First-principles data

Q: What does HSE06 give for monoclinic Al6SbPAs4 (Cm, No. 8) (remark: doubtful: it includes the strain energy of another functional's geometry)?
A: The energy of mixing from Al3PAs2 and Al3SbAs2 in the Imm2 structure is 9.672 meV/atom.